Computed values

We ran HSE06 hybrid DFT on BiHg8Cd7O16 (space group C2/m) and found that its density is 8.70 g/cm³ and its energy above competing phases is 34 meV/atom.